Calculated properties

[DFT-PBEsol] Ba3PbO5 (P-43m): ΔE_f = -2.12 eV atom⁻¹
[MACE-MPA-0 (machine-learned potential)] Nb2Mn3Co (R-3m): ΔE_f = -0.20 eV atom⁻¹
[DFT-r2SCAN] TaPd7 (#225): ΔE_f = -0.26 eV atom⁻¹
[PBEsol+D3(BJ)] tetragonal mercuric oxide: ΔE_f = -0.26 eV atom⁻¹ [measured: HgO (Pnma): formation enthalpy -90.8 kJ/mol (298 K)]